{"compound": "OH-terminated α-cristobalite SiO2(101), 4.9 single SiOH/nm²", "system": "reaction O-BiCl2* + Sb(SiMe3)3 → O-BiCl(Sb(SiMe3)2)* + SiMe3Cl (ligand swap with a co-reactant; following O-H* + BiCl3 → O-BiCl2* + HCl; the grafted Bi is bonded to one O of the surface), 1.63 nm² cell", "method": "transition-state theory on rev-vdW-DF2//r²SCAN+rVV10", "remark": "not checked against measurements", "log10 of the rate constant in s⁻¹ from the adsorbed state at 100 °C": 0.4, "log10 of the rate constant in s⁻¹ from the adsorbed state at 200 °C": 2.8, "log10 of the rate constant in s⁻¹ from the adsorbed state at 300 °C": 4.5, "log10 of the rate constant in s⁻¹ from the adsorbed state at 400 °C": 5.6}